Computed values

HSE12s gives La$_{5}$IrGa$_{2}$(100) surface [Pbam, no. 55] (film 15.8 angstroms in thickness) a calculated band gap of 0.00 eV.
HSE06 gives Rb$_{2}$LiDyBr$_{6}$ [P4/mmm, no. 123] a calculated band gap of 3.80 eV.
HSE06 gives the (110) surface of Nb2RhCo [P4/mmm] (7.9 Å film) a calculated band gap of 0.00 eV.
DSH predicts that CaIn$_{2}$PbBr$_{6}$ [R3, no. 146] has a calculated band gap of 4.53 eV.
r²SCAN+SOC gives the (100) surface of W5Mo7 [C2/m] (6.7 Å film) a calculated band gap of 0.00 eV.
optB88-vdW gives Zr$_{3}$Au$_{2}$Zn$_{4}$(001) surface [C2/m, no. 12] (film 7.0 angstroms in thickness) a calculated band gap of 0.00 eV.
HSEsol gives BaCaAu$_{2}$ [Fm-3m, no. 225] a calculated band gap of 0.00 eV.
HSE06 predicts that CaMg$_{5}$P$_{4}$(11-20) surface [P-3m1, no. 164] (film 8.4 angstroms in thickness) has a calculated band gap of 1.98 eV.
PBEsol predicts that LuCoH$_{3}$(100) surface [Cmcm, no. 63] (film 5.3 angstroms in thickness) has a calculated band gap of 0.00 eV.
r²SCAN+D3(BJ) predicts that Hf$_{3}$PtS$_{4}$Te$_{4}$ [P2/m, no. 10] has a calculated band gap of 0.00 eV.
PBEsol gives Ge$_{5}$Se$_{6}$ [C2/m, no. 12] a calculated band gap of 0.00 eV.
HSE06 gives BaBiS$_{2}$F(100) surface [P4/nmm, no. 129] (film 8.4 angstroms in thickness) a calculated band gap of 1.73 eV.
HISS predicts that HfFe$_{4}$Ge$_{6}$ [I-42m, no. 121] has a calculated band gap of 0.82 eV.
CAM-B3LYP gives Hg$_{2}$Zn$_{8}$S$_{2}$Te$_{5}$Se$_{3}$ [C2, no. 5] a calculated band gap of 4.37 eV.
PBEsol predicts that La$_{3}$IrSn$_{3}$Ge$_{2}$ [P-62m, no. 189] has a calculated band gap of 0.00 eV.
LDA predicts that HfZr$_{3}$N$_{4}$ [P4/mmm, no. 123] has a calculated band gap of 0.00 eV.
r2SCAN gives SrAgTeF [P4/nmm] a calculated band gap of 1.86 eV.
HSE12s predicts that a slab model of the (110) surface of Ti$_{2}$TaBi (around 12 angstroms thick, outermost bismuth swapped out for antimony) has a calculated band gap of 0.00 eV.
HSE06 predicts that Hf$_{2}$In$_{5}$ [P4/mbm, no. 127] has a calculated band gap of 0.00 eV.
HSE06 gives SrZn$_{3}$ [R-3m, no. 166] a calculated band gap of 0.00 eV.
r2SCAN predicts that BaMnN$_{3}$(100) surface [Cmcm, no. 63] (film 8.3 angstroms in thickness) has a calculated band gap of 0.00 eV.
PBEsol gives RuRhAlSi(110) surface [F-43m, no. 216] (film 6.2 angstroms in thickness) a calculated band gap of 0.00 eV.
DD-RSH-CAM predicts that TlIn$_{2}$N$_{3}$O$_{6}$ [C2, no. 5] has a calculated band gap of 2.70 eV.
HSE06 predicts that orthorhombic cesium lead chloride [Pnma, no. 62] has a calculated band gap of 4.28 eV.